Calculated properties

DLPNO-CCSD(T)/CBS//B3LYP-D4 plus ωB97M-V/SMD solvation predicts that neutral Si–O bond hydrolysis in Si(OH)2F–OSiH3 (SiO2 cluster model) in water (1 further explicit water, in pure water, associative path) (remark: this method missed its lab check; a structure keeps a stray imaginary mode) has a Gibbs energy ΔG of the 2nd intermediate (addition complex) relative to the infinitely separated reactants at 25 °C of 60.8 kJ/mol. ωB97M-V/SMD//B3LYP-D4 predicts that wet-etch cleavage of the Si–As linkage in Si(OH)3–AsH2 by HF2⁻ in aqueous solution, a cluster model for arsenic-doped silicon (3 further explicit waters, etchant at 1 mol/L, associative path) (remark: this method missed its lab check) has a ΔG(separated reactants → Int2) at 25 °C, with the bond cleaved and a new substituent on the central atom of 8.9 kJ/mol and a ΔG(separated reactants → H-transfer TS3) at 25 °C of 13.4 kJ/mol. r2SCAN-D4/SMD//B3LYP-D4 gives the reaction of HCl with TiF3–OTi(OH)3 (model compound for TiO2) that cleaves the Ti–O linkage in aqueous solution (3 further explicit waters, etchant at 1 mol/L, its parts already together, a path on which the metal first binds the new group) (remark: this method missed its lab check; a structure keeps a stray imaginary mode; includes the metal's uptake of water; the metal may hold too few waters; forms with a further bridge, which can be much lower, were left out) a G_rel of intermediate 2 after coordination of a new non-water ligand to the metal and before bond cleavage (25 °C, reference: separated reactants) of -21.0 kJ/mol. r2SCAN-D4/SMD//B3LYP-D4 gives the aqueous cleavage of the Si-O bond of SiF3-OB(OH)3⁻ (a cluster model of borosilicate glass) by HF with H3O⁺ (3 further explicit waters, etchant at 1 mol/L, its parts already together, associative path) (remark: this method missed its lab check) a Gibbs energy ΔG of the 2nd intermediate (addition complex) relative to the infinitely separated reactants at 25 °C of -36.1 kJ/mol.